Compound  Space group  Theory  Result
AgZn2WO6  P1, triclinic  DFT-r2SCAN  mean on site force constant (Ag) 189 N/m; mean on site force constant (Zn) 165 N/m; mean on site force constant (W) 596 N/m; mean on site force constant (O) 223 N/m
ordered CdTe0.5Se0.5  P3m1, trigonal  r2SCAN+rVV10  mean on site force constant (Cd) 82 N/m; mean on site force constant (Te) 113 N/m; mean on site force constant (Se) 103 N/m
ZnAl4S7  Pmn21, orthorhombic  r2SCAN+rVV10  mean on site force constant (Zn) 133 N/m; mean on site force constant (Al) 212 N/m; mean on site force constant (S) 164 N/m
SrMg2O3  Immm, orthorhombic  DFT-r2SCAN  mean on site force constant (Sr) 109 N/m; mean on site force constant (Mg) 210 N/m; mean on site force constant (O) 169 N/m
Mg2GeS4  I-42m  DFT-r2SCAN  mean on site force constant (Mg) 106 N/m; mean on site force constant (Ge) 280 N/m; mean on site force constant (S) 142 N/m
Cu2BeSiTe4  I-42m, tetragonal  r2SCAN+rVV10  mean on site force constant (Cu) 85 N/m; mean on site force constant (Be) 86 N/m; mean on site force constant (Si) 166 N/m; mean on site force constant (Te) 141 N/m
NdOF (neodymium oxyfluoride)  Pnma, orthorhombic  DFT-r2SCAN  mean on site force constant (Nd) 243 N/m; mean on site force constant (O) 180 N/m; mean on site force constant (F) 65 N/m
TlSbP2S6  P21, monoclinic  r2SCAN+rVV10  mean on site force constant (Tl) 24 N/m; mean on site force constant (Sb) 103 N/m; mean on site force constant (P) 370 N/m; mean on site force constant (S) 144 N/m